First-principles data

| formula | case | method | remark | ΔE_ads prior to reaction (< 0 when bound) [eV] | product energy relative to the separated reactants [eV] | ΔE_rxn (separated reactants → product, best site found) [eV] |
|---|---|---|---|---|---|---|
| bare α-quartz SiO2(0001), closed by siloxane bridges | etch step (*O)4Si + H2O(g) → (*O)3Si(OH) + *OH (H2O breaking the Si-O back bond), 1.44 nm² cell | HSE06-D3(BJ)//r2SCAN+rVV10 | not checked against measurements | -0.18 | 1.85 | 1.64 |